Simulation summary

tetragonal NaAlGe [P4/nmm], (100) surface plane, 4.2 Å thick by PBE (remark: doubtful: it includes the strain energy of another functional's geometry) -> surface energy per unit area 0.56 J/m^2
Hg4TeSe3 [P-43m] by LDA -> bulk modulus B_0 54 GPa